[r2SCAN+U] BaMo0.25Nb0.75O3 (Pm-3m), chemically disordered alloy: mean sizes of spin moments in atomic spheres (Nb) = 0.09 μB, mean sizes of spin moments in atomic spheres (Mo) = 1.54 μB
[HSE06 hybrid DFT] YCuS2 (P212121), (001) surface, ending in S over YCu, from the bulk band edges: ionization potential = 6.3 eV
[r2SCAN with HSE06 band edges] La3Ga5SnO14 (P321), interstitial H, in the growth that favours it most (remark: By its imaginary polar vibration the perfect crystal would distort at 0 K, and these numbers are for the undistorted form): formation energy with Fermi level in mid gap = 0.39 eV
[RPA+ on HSE06's orbitals] SiO2, H migration by the interstitial mechanism, α-quartz, charge -1 (remark: this method missed its lab check): migration barrier (along [0 0 1]) = 0.33 eV
[r2SCAN with HSE06 band edges] tetragonal DyBi2O4I (P4/mmm), N_O: zero phonon line (electron capture at charge 0) = 1.25 eV, relaxation energy (electron capture at charge 0) = 0.86 eV, mean phonon energy (electron capture at charge 0) = 38 meV, lower bound on the Huang Rhys factor (electron capture at charge 0) = 22.8, classical barrier to nonradiative capture (electron capture at charge 0) = 0.04 eV
[r2SCAN meta-GGA] ordered inverse spinel Mg2TiO4, neutral V_O, Wyckoff position 8d at (0.26, 0.48, 0.98), in the O-rich limit: unrelaxed formation energy = 6.64 eV, change of net moment = 0.0 μB
[r2SCAN meta-GGA] BaIrZnGa2 (P4/mmm), (101) surface, ending in BaIrGa over ZnGa: work function = 3.0 eV
[r2SCAN with HSE06 band edges] orthorhombic TbErAg2Se4 (Cmm2), Tm_Tb, under the most favorable growth conditions for the defect: formation energy with Fermi level at valence band top (charge 0) = 0.02 eV
[HSE06 hybrid DFT] 2H-WSe2, Pt_W: zero phonon line (hole capture at charge -1) = 0.83 eV, relaxation energy (hole capture at charge -1) = 0.08 eV, emission peak if radiative (hole capture at charge -1) = 0.76 eV, emission width at 300 K (hole capture at charge -1) = 0.15 eV
[r2SCAN meta-GGA] tetragonal Sr2MnTe2F2 (201) (P-4m2), terminated by Sr over half a layer of F and Te and, on the other side, terminated by Mn over Te, Sr, half a layer of F and Te: mean surface energy = 0.66 J/m², empty surface states below conduction bottom = 0.64 eV, mean tensile surface stress averaged over directions = -0.2 N/m
[r2SCAN with HSE06 band edges] Be2GeSiP4 (I-4), Al on Si's site, in the growth that favours it most: formation energy with Fermi level at valence band top (charge 0) = 1.12 eV, formation energy with Fermi level at valence band top (charge -1) = 1.19 eV
[r2SCAN+rVV10 with HSE06 band edges] orthorhombic InAl4Sb5 (Imm2), Sb_Al, crystallographic site 4d, (x, y, z) = (0, 0.2, 0.0) (remark: further charges may be stable): transition level above valence band (+2/+1) = 0.32 eV, transition level below conduction band (+2/+1) = 1.28 eV, transition level above valence band (+1/0) = 0.72 eV, transition level below conduction band (+1/0) = 0.88 eV